Computed values

crystal; symmetry; system; functional; remark; result
BaGa2Ge2O8; C2/c; -; HSE; -; "electronic permittivity 2.78; refractive index 1.67; birefringence 0.021; reflectance below the gap 0.062; electronic polarisability 18.2 Å³ per formula unit"
K1 O12 Sb3 Zn4; R3; -; r²SCAN; -; "mean phonon frequency (K) 129 cm-1; mean phonon frequency (Zn) 187 cm-1; mean phonon frequency (Sb) 239 cm-1; mean phonon frequency (O) 462 cm-1"
Se1 Te1 Zn2; Cm; -; r2SCAN and r2SCAN+rVV10; -; "electronic permittivity 7.19; ionic permittivity 2.81; refractive index 2.68; birefringence 0.007; reflectance below the gap 0.209; electronic polarisability 16.2 Å³ per formula unit"
NbCoSn half-Heusler; -; hole carriers; HSE06+SOC; -; "Seebeck coefficient at 600 K (doping 1e+18 per cm³) 818 μV/K; Seebeck coefficient at 600 K (doping 1e+19 per cm³) 620 μV/K; Seebeck coefficient at 600 K (doping 1e+20 per cm³) 423 μV/K; Seebeck coefficient at 600 K (doping 1e+21 per cm³) 235 μV/K"
rubidium hexafluoronickelate(IV); Fm-3m; free carriers (electrons); r2SCAN+U+SOC; The electrons are so heavy that they may hop rather than move in bands, which the calculation assumes; "highest power factor over relaxation time (300 K) 12 ×10¹⁰ W/(m K² s); highest power factor over relaxation time (600 K) 13 ×10¹⁰ W/(m K² s); highest power factor over relaxation time (900 K) 11 ×10¹⁰ W/(m K² s)"
scrutinyite (lead dioxide); -; at 600 K; r²SCAN; -; "lattice thermal conductivity 4.2 W/(m K); isotopically pure lattice thermal conductivity 4.2 W/(m K); lattice thermal conductivity in 100 nm grains 3.2 W/(m K); lattice thermal diffusivity 1.5 mm²/s; isochoric heat capacity 2.86 MJ/(m³ K); heat capacity weighted anharmonic linewidth percent of frequency 4.2"
CaNbVO6; P-31c; electrons; HSE06+SOC; The electrons are so heavy that they may hop rather than move in bands, which the calculation assumes; "Seebeck coefficient at 300 K (doping 1e+18 per cm³) -784 μV/K; Seebeck coefficient at 300 K (doping 1e+19 per cm³) -585 μV/K; Seebeck coefficient at 300 K (doping 1e+20 per cm³) -388 μV/K; Seebeck coefficient at 300 K (doping 1e+21 per cm³) -201 μV/K"
cubic ZrO2; Fm-3m; holes; HSE06+SOC; -; "Seebeck coefficient at 600 K (doping 1e+18 per cm³) 717 μV/K; Seebeck coefficient at 600 K (doping 1e+19 per cm³) 519 μV/K; Seebeck coefficient at 600 K (doping 1e+20 per cm³) 323 μV/K; Seebeck coefficient at 600 K (doping 1e+21 per cm³) 146 μV/K"
silver magnesium gallium selenide (AgMg2GaSe4); I-42m; -; r2SCAN+rVV10 and r2SCAN; -; "electron Frohlich coupling 0.455; electron polaron binding 16 meV; electron polaron mass 0.19 m_e; mean longitudinal polar phonon 35 meV"
8H-SiC; P63mc; -; r²SCAN; signs depend on the cell's orientation; "piezoelectric strain coefficient (d15) 0.2 pC/N; piezoelectric strain coefficient (d31) 0.0 pC/N; piezoelectric strain coefficient (d33) 0.0 pC/N"
hexagonal lanthanum chloride; -; free carriers (electrons); r2SCAN+SOC; The electrons are so heavy that they may hop rather than move in bands, which the calculation assumes; "highest power factor over relaxation time (300 K) 1.8 ×10¹⁰ W/(m K² s); highest power factor over relaxation time (600 K) 1.5 ×10¹⁰ W/(m K² s); highest power factor over relaxation time (900 K) 1.2 ×10¹⁰ W/(m K² s)"
Er2Mg2Ru intermetallic; I4/mmm; -; r²SCAN; -; "mean on site force constant (Er) 112 N/m; mean on site force constant (Mg) 49 N/m; mean on site force constant (Ru) 123 N/m"